DFT results

At the PBE0-D3(BJ)//ωB97X-D3(BJ) level, the gas-phase ion-pair formation e⁻ + ScEt2(OH) → ScEt2⁺ (rearranged) + OH⁻ + e⁻ (remark: not checked against measurements) shows a thermochemical onset at 0 K of 9.18 eV.
According to HSE06 on r²SCAN geometries, a Zn atom (bonded to 4 O; 3.27 Å from the defect) at an O vacancy with one H 4.0 Å away (charge -1; as H on metal; the missing O was bonded to 1 Ga and 2 Zn; the metals nearest to the vacant site are Zn at 1.4 Å, Zn at 1.7 Å, Ga at 2.1 Å, Ga at 3.1 Å and Zn at 3.2 Å) in amorphous oxide of Ga and Zn in the atomic ratio 1:2 (remark: such values missed their lab check; a learned potential made the glass; metals trap two of the electrons, and in HSE06 such forms are almost never as stable as charge +1) has a zinc-67 quadrupolar coupling C_Q of -14.2 MHz.
At the r²SCAN level, a freestanding 3.15-nm-thick (100)-oriented thin film of cubic Os-Al compound OsAl (Pm-3m) (21-layer slab, Al-terminated on both sides) shows an optimized spacing between layers 1 and 2, counted from the top surface of 1.256 Å, an optimized spacing between layers 2 and 3, counted from the top surface of 1.557 Å and an optimized spacing between layers 3 and 4, counted from the top surface of 1.499 Å.
At the HSE06 ΔSCF level, a Si atom (bonded to 3 O at 1.56 Å; 2.1 Å from the defect's centre; 3.9 Å into the amorphous SiO2 from the interface at the Ga face (0001) of GaN) at an O vacancy (charge +2; 2.5 Å into the amorphous SiO2 from the interface at the Ga face (0001) of GaN) in a stack of SiO2 on the polar faces of GaN (remark: atoms' shifts narrowly missed their lab check; one small model of the interface; a bond of the stack has broken; this charge may be bound only by the small cell; the frozen core made Si's shifts 12% too large in test molecules) shows a Si 2p CLS vs. mean BE inside defect-free a-SiO<sub>2</sub> of 2.34 eV.
At the HSE06+rVV10 on r²SCAN+rVV10 geometries level, single Ca atom on freestanding 1T-SnS<sub>2</sub> monolayer with two S vacancies at nearest sites on opposite faces (remark: not checked against measurements; may not be converged) shows a cross-layer diffusion barrier starting at the landing site of 2.40 eV.
According to PBE0-D3(BJ)//ωB97X-D3(BJ), the ligand redistribution Ta(CH<sub>3</sub>)<sub>3</sub>I<sub>2</sub>(g) + Al(CH<sub>3</sub>)<sub>3</sub>(g) → Ta(CH<sub>3</sub>)<sub>4</sub>I(g) + Al(CH<sub>3</sub>)<sub>2</sub>I(g) (remark: not checked against measurements) has a Δ<sub>r</sub>H(298 K) of 9.1 kJ/mol.
At the r²SCAN level, Sn on Si's site next to interstitial H in α-quartz SiO2 (P3221) (net spin 0 μB at charge +1 and 1 μB at charge 0) (remark: such energies were too low in their lab check) shows an E<sub>em</sub> for electron capture at q = +1 (vertical, if radiative) of 1.48 eV, a vertical photoionization energy for electron emission from charge state 0 of 5.24 eV, a photon energy of vertical emission on hole capture at charge 0, if radiative of 1.37 eV and a vertical photoionisation energy for hole release from charge state +1 of 5.13 eV.
At the PBEsol on HSE06 geometries level, Mn<sub>Ti</sub> in rutile TiO<sub>2</sub> (charge -1, spin 2, about D2h symmetry, nucleus: Ti with 6 O at 1.89 to 2.00 Å, 2.9 Å from the atom with the most spin, mean of 2 alike) (remark: hardly checked against measurements for such a metal) shows an isotropic hyperfine parameter a for ⁴⁷Ti of -1.23 MHz and an A<sub>dip</sub>(⁴⁷Ti) (A∥ = A<sub>iso</sub> + 2A_dip) of -0.17 MHz.